Calculated properties

## amorphous HfO2 with 6.7 OH per 100 Å² of surface, reaction O-[C3H9Si]* + InCp → O-In* + [C3H9Si]C5H5 (InCp = (cyclopentadienyl)indium) at a full inhibitor layer of (dimethylamino)trimethylsilane (bound by SiMe3(NMe2) + H* → SiC3H9* + C2H7N; 2.5 per nm²), 1.19 nm² surface unit cell
r2SCAN+rVV10 results
remark: not checked against measurements; a higher saddle may lie on the way; from a constrained structure, not a true saddle; one patch of a glass that a learned potential made
apparent activation energy relative to the separated reactants: 2.05 eV
activation energy from the adsorbed state: 2.73 eV

## clean Pt(111), reaction Hf(NMe2)4 → C8H23HfN4* + H* (by C-H scission; Hf(NMe2)4 = tetrakis(dimethylamido)hafnium) at a full inhibitor layer of butylphosphonic acid (bound by BuPO3H2 → PC4H10O3* + ½ H2; 4.8 per nm²), less one molecule per cell,, 1.67 nm² surface unit cell
rev-vdW-DF2//r2SCAN+rVV10 results
remark: not checked against measurements; the reference layer relaxed to a lower form
apparent activation energy relative to the separated reactants: 1.20 eV
activation energy from the adsorbed state: 2.39 eV
ΔE_TS, inhibited minus uninhibited surface, each at its best site: 3.96 eV